First-principles data

aqueous equilibrium [Cr(H2O)6]³⁺ + C2H4O7P2⁴⁻ ⇌ [Cr(C2H4O7P2)(H2O)4]⁻ + 2 H2O, ligand, in any protonation state: 1-hydroxyethane-1,1-diphosphonate | ωB97M-V/SMD//B3LYP-D4 with 12 explicit outer waters (remark: this method missed its lab check; the method's mean absolute error on like measurements is 1.8 log units) | log K for binding at 25 °C 20.3 | Δ_rG° at 25 °C -116.1 kJ mol⁻¹
amorphous InGaZnO4 quenched at 3 K/ps, O atom (bonded to 1 In and 2 Ga; 2.90 Å from the defect) at interstitial H (charge +1; as a hydroxyl; nearest metals In at 2.5 Å, In at 2.7 Å, In at 2.7 Å, Zn at 2.7 Å and Ga at 2.7 Å) | r²SCAN (remark: not checked against measurements; a learned potential made the glass; without the cell's charged background, about 0.2 eV higher per unit of positive charge; with the core hole its sign may differ) | initial-state oxygen 1s core-electron binding energy minus its mean value in the film without defects 0.57 eV | change in the atom's initial-state O 1s binding energy on introducing the defect 0.11 eV
amorphous SiO2 with 4.1 OH per nm², reaction O-H* + MoCl5 → O-MoCl4* + HCl at a full inhibitor layer of butyltrihydroxysilane (bound by Si(nBu)(OH)3 + H* → SiC4H11O2* + H2O; 2.8 per nm²), less one molecule per cell,, 1.45 nm² cell, gas at 10 Pa | transition-state theory on rev-vdW-DF2//r2SCAN+rVV10 (remark: not checked against measurements; one patch of a glass that a learned potential made; the slab has a lower form; with estimated vibrations) | log10(net TOF / s⁻¹) at 250 °C, without competing reactions -2.4 | log10(net TOF / s⁻¹) at 400 °C, without competing reactions -2.2 | log10(net TOF / s⁻¹) at 550 °C, without competing reactions -2.1
diamond-cubic Ge (Fd-3m), Ga on Ge's site next to interstitial H, at the measured lattice, charge 0, atom: Ge with 1 H at 1.58 Å and 3 Ge at 2.43 Å, 1.6 Å from the defect | HSE06 ΔSCF on r2SCAN geometries (remark: such values missed their lab check; one k-point can split like atoms by about 0.3 eV) | Ge 2p core-electron binding energy shift (ΔCEBE) relative to the pristine lattice 0.34 eV
zirconium nitride (Fm-3m), W in solid solution, rich limits set by the pure elements or spontaneous vacancies, ignoring other compounds | optB86b-vdW on r2SCAN geometries (remark: the same calculation in r2SCAN missed its lab check) | Zr-rich equilibrium activation enthalpy of diffusion via V_Zr, with its most stable site as the zero of energy 6.61 eV | equilibrium E_a for Zr-vacancy-assisted diffusion from the ground-state site, N-rich 3.79 eV
beta-silicon nitride, vacancy–Si defect pair (VN–SiN), on the N site with 3 Si neighbours at a mean 1.74 Å and the N site with 3 Si neighbours at a mean 1.74 Å, net spin 0 μB at charge 0 and 1 μB at charge -1, in a metastable form at charge 0 | HSE (remark: one charge is never the lowest (negative U); from an extrapolated curve; such barriers missed their lab check, and real ones can be far lower) | classical barrier for hole capture at charge state -1 (configuration-coordinate diagram) 2.12 eV
first transition state in the aqueous oxidation of the Si-H bond of Si(NH2)3-H (a cluster model of hydrogen-rich nitride or polysilazane) by peracetic acid, 3 further explicit waters, etchant at 1 mol/L, multistep oxidation; at this point: Si-O forms | ωB97M-V/SMD//B3LYP-D4 (remark: the vibrations don't confirm a saddle) | Si-H Wiberg bond order (bond to the leaving group) 0.82 | IAO charge on the central Si atom 1.49 e | partial charge on the leaving hydrogen from intrinsic atomic orbital analysis -0.21 e | Wiberg bond index of the forming Si–O bond 0.32
4H-silicon carbide, O–Ge defect pair (OC–GeSi), 4H polytype, charge +2, C3v symmetry | RPBE at r2SCAN's lattice | average distance between the defect O atom and 3 neighboring Si atoms 1.945 Å
interstitial O at the asymmetric 35.4° grain boundary (1 -4 1)/(-11 -4 5) (Σ27) in bcc Mo, site ranked 64 of 87 from the most stable by a learned potential, 0.79 solute atoms per nm² | GGA-PBEsol (remark: not checked against measurements; the solute changed the boundary's structure) | energy of segregation from the most favorable bulk Mo site (negative for exothermic segregation) -1.42 eV
the Σ41 (910)[001] symmetric tilt grain boundary in fcc Al | RPBE (remark: the same calculation in r2SCAN missed its lab check; may depend on the cell's size) | E_GB 0.440 J/m²
Σ85 (920)[001] symmetric tilt grain boundary in fcc Cu | GGA-PBEsol (remark: not checked against measurements) | W_sep (work of separation) 2.91 J/m²
non-crystalline Al2O3, one He atom | transition-state theory on PBE0-D3(BJ) on r2SCAN+rVV10 geometries (remark: not checked against measurements; a learned potential made the glass; uncertain by an order of magnitude or more; a real film may be far more permeable) | log₁₀[P/(mol m⁻¹ s⁻¹ Pa⁻¹)] for the dilute gas at 25 °C, 5-cell median -40.0 | log₁₀[P/(mol m⁻¹ s⁻¹ Pa⁻¹)] for the dilute gas at 200 °C, 5-cell median -30.2 | log₁₀[P/(mol m⁻¹ s⁻¹ Pa⁻¹)] for the dilute gas at 400 °C, 5-cell median -25.3
gas-phase dissociation ZrCl2(OtBu) → ZrCl(OtBu) + Cl | ωB97M-V//ωB97X-D3(BJ) (remark: not checked against measurements; a ground state's spin is unsure) | BDE at 0 K 5.44 eV
amorphous 2:1:1 indium-gallium-zinc oxide, In atom (with a share of the trapped electrons; neighbours O at 2.11, 2.20, 2.32 and 2.56 Å; nearest metal In at 2.90 Å; 4.99 Å from the defect) at an O vacancy holding one H (charge -1; as H on metal; the missing O was bonded to 3 In and 1 Zn; nearest metals Zn at 1.9 Å, In at 2.2 Å, In at 2.2 Å, In at 2.8 Å and Zn at 3.5 Å) | HSE06 on r2SCAN geometries (remark: such values missed their lab check, which had only other elements; a learned potential made the glass; it may ionize in a larger cell; metals trap two of the electrons, and in HSE06 such forms are almost never as stable as charge +1) | indium-115 quadrupolar coupling C_Q -358 MHz | quadrupole asymmetry parameter η 0.52
polar orthorhombic (Pca21) ZrO2 with Ge on 12.5% of the cation sites, with the dopants filling adjacent cation planes in turn, normal to the polar phase's a axis, stress-free, Zr28Ge4O64 cell, single domain, axis 1 the long one and 3 along the polarization as counted from fluorite | r²SCAN (remark: not checked against measurements) | d33 piezoelectric coefficient -1.6 pm/V | d31 piezoelectric coefficient -4.1 pm/V | d32 piezoelectric coefficient -2.5 pm/V | d15 piezoelectric coefficient -3.5 pm/V | d24 piezoelectric coefficient 9.8 pm/V | effective d33,f of a film clamped by its substrate, along c -3.59 pm/V
gaseous TeMeCl, name: chloro(methyl)tellurium | binary-encounter-Bethe (BEB) theory on Hartree-Fock orbitals with an ωB97M-V threshold (remark: not checked against measurements) | maximum total electron-impact ionization cross section 11.3 Å² | peak position of the electron-impact ionization cross section 62 eV
wurtzite Al0.83Sc0.17N containing 4.17 at.% yttrium relative to total cations, stress-free, one quasi-random Al38Sc8Y2N48 cell | HSE | static dielectric constant perpendicular to c at fixed strain 8.83 | ε_∥(0) for E ∥ c at fixed strain 11.18
beta-gallium(III) oxide, Fe substituting for Ga (FeGa), on the Ga site with 6 O neighbours at a mean 2.00 Å, net spin 4 μB at charge +1 and 5 μB at charge 0 | HSE (remark: the spin is unsure; the host also self-traps holes; from an extrapolated curve; such barriers missed their lab check, and real ones can be far lower) | classical barrier for hole capture at charge state 0 (configuration-coordinate diagram) 0.03 eV | activation barrier for capture of a hole at charge 0, Marcus model 0.04 eV
gaseous InF3(SMe2), name: (dimethyl sulfide)trifluoroindium | ωB97X-D3(BJ) | shortest In–F bond length (central atom to ligand) 1.952 Å | center-to-ligand d_max(In–F) 1.967 Å | In–S distance 2.550 Å | smallest angle subtended at indium by two bonded fluorine atoms 114 ° | maximum F–In–F valence angle 121 ° | smallest F–In–S bond angle 93 °
O on Cl's site in free-standing monolayer BiOCl | dielectric-dependent range-separated hybrid r2SCAN (remark: such values missed their lab check) | transition level ε(0/1-) measured from the VBM 1.75 eV | transition level ε(0/1-) measured down from the CBM 3.18 eV | vacuum-aligned ε(0/-1) -7.05 eV
PF2O* → PF2* + O* on Ru(0001) | RPBE//rev-vdW-DF2 | E_a from the adsorbed reactant 1.21 eV
Ni2TaTe3 (P2_1/m), r2SCAN structure, axes b < a < c | GGA-PBEsol (remark: without dispersion, so weakly bound layers or chains may lie too far apart) | ρλ product (constant mean free path, from the direction-averaged conductivity) 47.6 ×10⁻¹⁶ Ω m²
one Mo atom on a free-standing trigonal-prismatic (1H) TaS2 monolayer lacking one S atom in the upper face and the S atom directly beneath it | rev-vdW-DF2 (remark: the same calculation in r2SCAN+rVV10 missed its lab check) | E_ads at the most favorable site, referenced to the isolated atom, positive for binding 5.66 eV | saddle-point energy for passing through, measured from the free-atom limit -3.40 eV | adsorption energy at the most stable site relative to bulk Mo, negative if more stable than the bulk 1.10 eV | saddle-point energy for Mo permeation through the sheet, relative to bulk Mo 3.37 eV | ΔE_min (ref. adatom on pristine sheet) -0.64 eV | energy difference between the penetration transition state and an adatom on the pristine sheet, positive if the transition state is higher 1.62 eV
bond-breaking step that turns adsorbed CHNH2 into adsorbed CNH2 plus hydrogen adatom on Al/Ni-terminated NiAl(110) | r2SCAN+rVV10//rev-vdW-DF2 (remark: the same calculation in rev-vdW-DF2 missed its lab check) | E_a from the adsorbed reactant 0.87 eV
amorphous 1:4:1 indium-gallium-zinc oxide, O atom (bonded to 3 Ga; 2.73 Å from the defect) at interstitial H (charge -1; as H on metal; nearest metals Ga at 1.6 Å, Ga at 1.7 Å, Ga at 2.9 Å, Ga at 3.1 Å and Ga at 3.2 Å) | r²SCAN (remark: such values missed their lab check; a learned potential made the glass; usually not the lowest form at this charge) | C_Q(¹⁷O) 4.51 MHz | quadrupole asymmetry parameter η 0.76
CsCl-type RuSc | GGA-PBEsol (remark: not checked against measurements) | A_FS (sum of spin-up and spin-down) 49.8 Å⁻² | average carrier speed at the Fermi level 7.17 ×10⁵ m/s | DOS at E_F 0.913 states/(eV atom)
monoclinic hafnia, As substituting for Hf (AsHf), charge -2, spin 1/2, about C1 symmetry, nucleus: O with 2 Hf at 1.96 to 1.97 Å, 2.6 Å from the atom with the most spin | r2SCAN on HSE06 geometries (remark: this charge is never the stable one) | nuclear quadrupole coupling constant of ¹⁷O 0.94 MHz | net unpaired spin inside the atomic Voronoi polyhedron 0.041 electrons
Si dangling bond with three C back bonds near the interface of SiO2 on 4H-SiC{0001} polar faces, 0.8 Å into the 4H-SiC from interface 1, the Si face, (0001), of 4H-SiC against SiO2, total charge 0, reaction: Si-H → bare Si + H in a nearby bond | r2SCAN + harmonic transition-state theory (remark: one path at one site in one model; the bonds that change differ from those named; the reactants have a lower arrangement; a lower spin state wasn't relaxed; only H's modes are counted, with one too many at the saddle; no tunnelling; the same calculation in HSE06 missed its lab check) | hydrogen-to-deuterium isotope effect on the forward reaction rate at 125 °C 1.3 | hydrogen-to-deuterium isotope effect on the forward reaction rate at 400 °C 1.2
indium antimonide-I, Te substituting for Sb (TeSb) | HSE06 + a hydrogenic model with r2SCAN's band mass (remark: an unsure finite-size correction; spin-orbit coupling matters here, and is left out; this method missed its lab check) | transition level ε(1+/0) measured from the VBM 0.36 eV | transition level ε(1+/0) measured down from the CBM 0.00 eV; vs experimental value: InSb (F-43m): defect level below the conduction band = 0.6 meV (for Te, shallow donor)
extra Au atom on the surface of free-standing puckered monolayer GeS | r2SCAN+rVV10+SOC (remark: such values missed their lab check) | transition level ε(1+/0) measured from the VBM 0.76 eV | transition level ε(1+/0) measured down from the CBM 1.20 eV | vacuum-aligned ε(+1/0) -4.58 eV | transition level ε(0/1-) measured from the VBM 1.34 eV | transition level ε(0/1-) measured down from the CBM 0.61 eV | vacuum-aligned ε(0/-1) -3.99 eV
gaseous WI, name: tungsten monoiodide | PBE0-D3(BJ)//ωB97X-D3(BJ) (remark: not checked against measurements; includes a large, rough spin-orbit shift; a ground state's spin is unsure) | adiabatic electron affinity EA_ad 1.47 eV
I/RuAl(110) with 8.0 I atoms nm⁻² adsorbed on the originally clean surface, 1.00 nm² cell | rev-vdW-DF2//r2SCAN+rVV10 (remark: r2SCAN+rVV10 missed its lab check on level shifts; r2SCAN+rVV10's magnetism here may be an artefact) | WF 4.24 eV | change in work function from the unmodified surface -0.69 eV